{"formula": "intermetallic Ru2Al3", "sg": "I4/mmm", "case": "F hopping between interstitial positions, highest-energy TS for 3D migration, F coordination: 2 Al + 2 Ru", "xc": "r²SCAN", "shortest fluorine-aluminum distance [angstrom]": 1.78, "shortest fluorine-ruthenium distance [angstrom]": 2.03, "shortest distance from F to any Al site of the undistorted host lattice [angstrom]": 1.42, "jump length of F [angstrom]": 2.90}
{"formula": "intermetallic ScAl", "sg": "Pm-3m", "case": "F interstitial defect, most favorable position, F surrounded by 2 Al and 4 Sc atoms", "xc": "r²SCAN", "shortest fluorine-aluminum distance [angstrom]": 2.08, "shortest fluorine-scandium distance [angstrom]": 2.38, "shortest distance from F to any Al site of the undistorted host lattice [angstrom]": 1.69}
{"formula": "Al3Sc", "sg": "Pm-3m", "case": "interstitial F, another low site, F next to 2 Al, 1.48 Å from the nearest ideal Al site", "xc": "r²SCAN", "shortest fluorine-aluminum distance [angstrom]": 1.82}
{"formula": "Ni3Al", "sg": "Pm-3m", "case": "F trapped at a vacancy of Al, F next to 1 Al and 2 Ni, one Ni atom moved from its own site to a site of Al", "xc": "r²SCAN", "remark": "run without spin, though r2SCAN would give the crystal moments", "shortest fluorine-aluminum distance [angstrom]": 1.85, "shortest fluorine-nickel distance [angstrom]": 2.12, "distance from F to the nearest ideal Ni lattice site (vacant) [angstrom]": 0.78}
{"formula": "intermetallic Mo3Al", "sg": "Pm-3n", "case": "bound F–vacancy pair, with the vacancy on the Mo site,, F adjacent to 1 Al and 2 Mo", "xc": "r²SCAN", "shortest fluorine-aluminum distance [angstrom]": 1.87, "shortest fluorine-molybdenum distance [angstrom]": 2.18, "distance from F to the nearest ideal Mo lattice site (vacant) [angstrom]": 1.13}
{"formula": "D023 Al3Zr(114) / 7.7 F atoms per nm² / D023 Al3Zr(114) junction", "case": "stacking from bottom to top, close-packed rows parallel, leads aligned", "xc": "r²SCAN", "remark": "an idealized interface", "shortest fluorine-aluminum distance [angstrom]": 1.72, "shortest fluorine-zirconium distance [angstrom]": 2.11}
{"formula": "interstitial F at the Σ9(221)[1-10] STGB in CsCl-type RuAl", "case": "1.25 solute atoms/nm²", "xc": "r²SCAN", "shortest fluorine-aluminum distance [angstrom]": 1.86, "shortest fluorine-ruthenium distance [angstrom]": 2.38, "net atomic charge of the F solute from Bader analysis [e]": -0.96, "Δδn (normal expansion, relative to clean GB) [angstrom]": 0.09}
{"formula": "CuAl2 (copper dialuminide)", "sg": "I4/mcm", "case": "bound F–vacancy pair, with the vacancy on the Cu site,, fluorine with 2 Al in its first coordination shell", "xc": "r²SCAN", "shortest fluorine-aluminum distance [angstrom]": 1.77, "F distance to the closest unrelaxed Al site (occupied sites only) [angstrom]": 1.34, "separation between the fluorine atom and the closest vacant copper lattice site [angstrom]": 3.2}